DFT results

Y2Mn3Al9 (Cmcm) by DFT-r2SCAN -> mean Bader effective charge QB of Y 1.50 e, mean Bader effective charge QB of Mn -1.46 e, mean Bader effective charge QB of Al 0.16 e
La4SbP2O (Cmcm) by r2SCAN+rVV10 -> mean Bader effective charge QB of La 1.69 e, mean Bader effective charge QB of Sb -1.74 e, mean Bader effective charge QB of P -1.82 e, mean Bader effective charge QB of O -1.38 e
SrPd2Ge (P6_3/mmc) by DFT-r2SCAN -> mean Bader effective charge QB of Sr 1.42 e, mean Bader effective charge QB of Pd -0.67 e, mean Bader effective charge QB of Ge -0.08 e
YRh2Ir3 (P6/mmm) by DFT-r2SCAN -> mean Bader effective charge QB of Y 1.89 e, mean Bader effective charge QB of Rh -0.28 e, mean Bader effective charge QB of Ir -0.44 e